{"compound": "bare Cu(111)", "system": "reaction [C4H9S]* + AlEt3 → Et* + [C4H9S]AlEt2 (AlEt3 = triethylaluminium) at a full inhibitor layer of butanethiol (bound by BuSH → C4H9S* + ½ H2; 6.1 per nm²), 1.48 nm² cell", "method": "r2SCAN+rVV10", "remark": "not checked against measurements; a higher saddle may lie on the way; a surface atom is drawn up, over an unknown barrier; an inhibitor lifts off the surface, over an unknown barrier; an unconfirmed saddle", "transition-state energy (relative to the separated reactants) [eV]": 1.72, "activation barrier (from the adsorbed state) [eV]": 2.21}
{"compound": "bare platinum(111)", "system": "reaction Ru(acac)2(CO)2 → C12H13O6Ru* + H* (by C-H scission; Ru(acac)2(CO)2 = bis(acetylacetonato)dicarbonylruthenium), in-plane cell area 1.67 nm²", "method": "RPBE//r2SCAN+rVV10", "remark": "r2SCAN+rVV10 missed its lab check on barriers; its electronic state is in doubt", "transition-state energy (relative to the separated reactants) [eV]": 1.96}
{"compound": "hydroxylated hexagonal La2O3(0001), with 10.0 OH per nm²", "system": "reaction O-H* + HfCp(NMe2)3 → O-Hf(C5H5)(NMe2)2* + HNMe2 (HfCp(NMe2)3 = (cyclopentadienyl)tris(dimethylamido)hafnium), 1.20 nm² cell", "method": "r2SCAN+rVV10", "remark": "this method missed its lab check on barriers; the slab has a lower form; the surface has many forms, and lower ones may exist", "transition-state energy (relative to the separated reactants) [eV]": -1.10}
{"compound": "clean TiN(100)", "system": "reaction [C6H6N]* + Ru(EtCp)(NC4H4) → EtCp* + [C6H6N]Ru(NC4H4) (Ru(EtCp)(NC4H4) = (ethylcyclopentadienyl)(pyrrolyl)ruthenium) at a full inhibitor layer of aniline (bound by aniline → C6H6N* + ½ H2; 4.5 per nm²), in-plane cell area 1.78 nm²", "method": "optB88-vdW//r2SCAN+rVV10", "remark": "not checked against measurements; from a constrained structure, not a true saddle", "transition-state energy (relative to the separated reactants) [eV]": 5.94}
{"compound": "bare amorphous Al2O3", "system": "reaction Ru(tmm)(CO)3 → Ru(tmm)(CO)2* + CO (Ru(tmm)(CO)3 = tricarbonyl(trimethylenemethane)ruthenium) at a full inhibitor layer of aniline (bound by aniline → C6H6N* + H*; 2.7 per nm²), 1.11 nm² cell", "method": "HSE06-D3(BJ)//r2SCAN+rVV10", "remark": "not checked against measurements; an unconfirmed saddle; one patch of a glass that a learned potential made", "transition-state energy (relative to the separated reactants) [eV]": 1.71, "activation barrier (from the adsorbed state) [eV]": 2.79, "shift of the transition-state energy by the inhibitor (inhibited less uninhibited surface, each at its best site) [eV]": 1.82}
{"compound": "bare ruthenium(10-10)", "system": "reaction HfCl4 → HfCl3* + Cl* at a full inhibitor layer of (dimethylamino)trimethylsilane (bound by SiMe3(NMe2) → SiC5H14N* + ½ H2; 2.2 per nm²), less one molecule per cell,, in-plane cell area 0.92 nm²", "method": "r2SCAN+rVV10", "remark": "not checked against measurements; r2SCAN+rVV10's magnetism here may be an artefact", "transition-state energy (relative to the separated reactants) [eV]": -3.38, "activation barrier (from the adsorbed state) [eV]": 0.23, "shift of the transition-state energy by the inhibitor (inhibited less uninhibited surface, each at its best site) [eV]": 0.70, "reaction energy (from the separated reactants to the adsorbed products) [eV]": -3.66}
{"compound": "W(110), with half a layer of O in threefold hollows (2×1)", "system": "reaction [C2H6N]* + Ru(EtCp)2 → EtCp* + [C2H6N]Ru(EtCp) (Ru(EtCp)2 = bis(ethylcyclopentadienyl)ruthenium) at a full inhibitor layer of (dimethylamino)trimethylsilane (bound by SiMe3(NMe2) → SiC3H9* + C2H6N*; 1.2 per nm²), 1.70 nm² cell", "method": "optB88-vdW//r2SCAN+rVV10", "remark": "not checked against measurements; an inhibitor lifts off the surface, over an unknown barrier; from a constrained structure, not a true saddle", "transition-state energy (relative to the separated reactants) [eV]": 2.46, "activation barrier (from the adsorbed state) [eV]": 3.76}
{"compound": "amorphous HfO2 with 6.7 OH per nm²", "system": "reaction [C2H5O]* + Hf(NEtMe)4 → NEtMe* + [C2H5O]Hf(NEtMe)3 (Hf(NEtMe)4 = tetrakis(ethylmethylamido)hafnium) at a full inhibitor layer of ethanol (bound by EtOH + OH* → C2H5O* + H2O; 5.9 per nm²), less one molecule per cell,, 1.19 nm² cell", "method": "ωB97M-V//r2SCAN+rVV10", "remark": "not checked against measurements; from a constrained structure, not a true saddle; one patch of a glass that a learned potential made", "transition-state energy (relative to the separated reactants) [eV]": 0.79}
{"compound": "amorphous SiO2 with 4.1 OH per nm²", "system": "reaction O-[C3H9Si]* + Mo(MeCp)(CO)2(NO) → O-Mo(CO)2(NO)* + [C3H9Si]MeCp (Mo(MeCp)(CO)2(NO) = dicarbonyl(methylcyclopentadienyl)(nitrosyl)molybdenum) at a full inhibitor layer of (dimethylamino)trimethylsilane (bound by SiMe3(NMe2) + H* → SiC3H9* + C2H7N; 2.8 per nm²), less one molecule per cell,, 1.45 nm² cell", "method": "HSE06-D3(BJ)//r2SCAN+rVV10", "remark": "not checked against measurements; a higher saddle may lie on the way; an unconfirmed saddle; one patch of a glass that a learned potential made; the slab has a lower form", "transition-state energy (relative to the separated reactants) [eV]": 3.10, "activation barrier (from the adsorbed state) [eV]": 3.90}
{"compound": "hydroxylated w-ZnO(0001) with 5.6 bridging OH nm⁻²", "system": "reaction Hf(NMe2)4 → Hf(NMe2)3* + NMe2* (Hf(NMe2)4 = tetrakis(dimethylamido)hafnium) at a full inhibitor layer of (dimethylamino)trimethylsilane (bound by SiMe3(NMe2) + H* → SiC3H9* + C2H7N; 2.8 per nm²), less one molecule per cell,, in-plane cell area 1.44 nm²", "method": "HSE06-D3(BJ)//r2SCAN+rVV10", "remark": "not checked against measurements; a lower path may exist; a surface atom is drawn up, over an unknown barrier; from a constrained structure, not a true saddle; the polar slab has an unscreened field; the top may be a constrained point on the way into the layer", "transition-state energy (relative to the separated reactants) [eV]": -0.24, "shift of the transition-state energy by the inhibitor (inhibited less uninhibited surface, each at its best site) [eV]": 2.83}
{"compound": "NH2/H-terminated Si(100)-(2×1) (one of each per dimer, all NH2 on the same side of the dimer row)", "system": "reaction [C4H9S]* + Ru(tmm)(CO)3 → [C4H9S]Ru(tmm)(CO)2* + CO (Ru(tmm)(CO)3 = tricarbonyl(trimethylenemethane)ruthenium) at a full inhibitor layer of butanethiol (bound by BuSH + NH2* → C4H9S* + NH3; 3.4 per nm²), less one molecule per cell,, in-plane cell area 1.18 nm²", "method": "HSE06-D3(BJ)//r2SCAN+rVV10", "remark": "not checked against measurements; an unconfirmed saddle", "transition-state energy (relative to the separated reactants) [eV]": 1.31, "activation barrier (from the adsorbed state) [eV]": 1.90}
{"compound": "bare molybdenum(110)", "system": "reaction Si(OH)(OtBu)3 → Si(OtBu)3* + OH* (Si(OH)(OtBu)3 = tris(tert-butoxy)(hydroxy)silane) at a full inhibitor layer of aniline (bound by aniline → C6H6N* + ½ H2; 2.6 per nm²), less one molecule per cell,, in-plane cell area 1.54 nm²", "method": "rev-vdW-DF2//r2SCAN+rVV10", "remark": "not checked against measurements; from a constrained structure, not a true saddle", "transition-state energy (relative to the separated reactants) [eV]": 0.51, "activation barrier (from the adsorbed state) [eV]": 1.74, "shift of the transition-state energy by the inhibitor (inhibited less uninhibited surface, each at its best site) [eV]": 2.09}
{"compound": "pristine NiSi(010) in the Pnma setting, where b is the smallest lattice parameter", "system": "reaction MoO2Cl2 → MoO2Cl* + Cl* at a full inhibitor layer of butanethiol (bound by BuSH → C4H9S* + H*; 4.4 per nm²), less one molecule per cell,, in-plane cell area 1.13 nm²", "method": "r2SCAN+rVV10", "remark": "not checked against measurements; from a constrained structure, not a true saddle; the reference layer relaxed to a lower form; the slab has a lower form; the top may be a constrained point on the way into the layer", "transition-state energy (relative to the separated reactants) [eV]": -0.52, "shift of the transition-state energy by the inhibitor (inhibited less uninhibited surface, each at its best site) [eV]": 1.79}
{"compound": "a-Si3N4 slab terminated by NH2 (4.3 nm⁻²) and NH (4.3 nm⁻²)", "system": "reaction [C2H4S2]H* + Ru(EtCp)2 → [C2H4S2]Ru(EtCp)* + EtCpH (Ru(EtCp)2 = bis(ethylcyclopentadienyl)ruthenium) at a full inhibitor layer of 1,2-ethanedithiol (bound by ethanedithiol + NH2* → C2H5S2* + NH3; 3.4 per nm²), in-plane cell area 1.16 nm²", "method": "r2SCAN+rVV10", "remark": "not checked against measurements; its edge-sharing tetrahedra may be unusually reactive; one patch of a glass that a learned potential made; the reference layer relaxed to a lower form; the slab has a lower form", "transition-state energy (relative to the separated reactants) [eV]": 0.93, "reaction energy (from the separated reactants to the adsorbed products) [eV]": -0.14, "reaction energy (from the separated reactants to the separated products) [eV]": 0.44}
{"compound": "W native oxide, modeled as a-WO3 with 4.1 OH/nm²", "system": "reaction O-[C5H13O2Si]* + HfCl4 → O-HfCl3* + [C5H13O2Si]Cl at a full inhibitor layer of trimethoxy(propyl)silane (bound by Si(nPr)(OMe)3 + H* → SiC5H13O2* + CH4O; 2.0 per nm²), less one molecule per cell,, in-plane cell area 1.46 nm²", "method": "HSE06-D3(BJ)//r2SCAN+rVV10", "remark": "not checked against measurements; a higher saddle may lie on the way; an unconfirmed saddle; one patch of a glass that a learned potential made", "transition-state energy (relative to the separated reactants) [eV]": 0.83, "activation barrier (from the adsorbed state) [eV]": 2.45}
{"compound": "OH-terminated disordered RuO2 layer on Ru(0001) at 3.8 OH/nm², modelling native ruthenium oxide", "system": "reaction Ru(tmm)(CO)3 → Ru(tmm)(CO)2* + CO (Ru(tmm)(CO)3 = tricarbonyl(trimethylenemethane)ruthenium) at a full inhibitor layer of pyridine (bound by pyridine → pyridine*; 1.9 per nm²), in-plane cell area 1.57 nm²", "method": "rev-vdW-DF2//r2SCAN+rVV10", "remark": "not checked against measurements; from a constrained structure, not a true saddle; its electronic state is in doubt; one patch of a glass that a learned potential made; the reference layer relaxed to a lower form; the true top may be higher", "transition-state energy (relative to the separated reactants) [eV]": 0.78, "activation barrier (from the adsorbed state) [eV]": 1.69, "shift of the transition-state energy by the inhibitor (inhibited less uninhibited surface, each at its best site) [eV]": 0.19}
{"compound": "amorphous MoO3 with 4.1 OH per nm² (a model of molybdenum's native oxide)", "system": "reaction Ru(EtCp)2 → C14H17Ru* + H* (by C-H scission; Ru(EtCp)2 = bis(ethylcyclopentadienyl)ruthenium) at a full inhibitor layer of bis(dimethylamino)dimethylsilane (bound by SiMe2(NMe2)2 + H* → SiC4H12N* + C2H7N; 2.0 per nm²), less one molecule per cell,, 1.46 nm² cell", "method": "optB88-vdW//r2SCAN+rVV10", "remark": "not checked against measurements; from a constrained structure, not a true saddle; one patch of a glass that a learned potential made", "transition-state energy (relative to the separated reactants) [eV]": 0.12, "shift of the transition-state energy by the inhibitor (inhibited less uninhibited surface, each at its best site) [eV]": 0.24}
{"compound": "bare cobalt(0001)", "system": "reaction CoCp(CO)2 → Co(C5H5)(CO)* + CO* (CoCp(CO)2 = dicarbonyl(cyclopentadienyl)cobalt) at a full inhibitor layer of (dimethylamino)trimethylsilane (bound by SiMe3(NMe2) → SiC5H14N* + ½ H2; 2.0 per nm²), less one molecule per cell,, in-plane cell area 1.47 nm²", "method": "optB88-vdW//r2SCAN+rVV10", "remark": "not checked against measurements", "transition-state energy (relative to the separated reactants) [eV]": -2.57, "activation barrier (from the adsorbed state) [eV]": 0.14, "shift of the transition-state energy by the inhibitor (inhibited less uninhibited surface, each at its best site) [eV]": -0.24, "reaction energy (from the separated reactants to the adsorbed products) [eV]": -2.92}
{"compound": "rutile SnO2(110) bearing 4.7 on-top (terminal) OH and 4.7 bridging OH per square nanometre", "system": "reaction O-H* + Ru(EtCp)2 → O-Ru(EtCp)* + EtCpH (Ru(EtCp)2 = bis(ethylcyclopentadienyl)ruthenium), in-plane cell area 1.29 nm²", "method": "rev-vdW-DF2//r2SCAN+rVV10", "remark": "r2SCAN+rVV10 missed its lab check on barriers; sensitive to the slab's thickness", "transition-state energy (relative to the separated reactants) [eV]": 1.24}
{"compound": "distorted bare cubic TaN(100) surface", "system": "reaction MoCl5 → MoCl4* + Cl* at a full inhibitor layer of pyridine (bound by pyridine → C5H4N* + ½ H2; 5.2 per nm²), less one molecule per cell,, in-plane cell area 1.54 nm²", "method": "r2SCAN+rVV10", "remark": "not checked against measurements; the ideal slab's distortion is peculiar to this cell; the top may be a constrained point on the way into the layer", "transition-state energy (relative to the separated reactants) [eV]": -2.31, "shift of the transition-state energy by the inhibitor (inhibited less uninhibited surface, each at its best site) [eV]": 5.08}